Calculated properties

| crystal | symmetry | system | method | volume [Å³ per atom] |
|---|---|---|---|---|
| Ga2PSb | R3m | +2.4% uniaxial strain along [0001] | r2SCAN | 25 |
| Rb₂YSbTe₄ | P2/m | - | r2SCAN | 38 |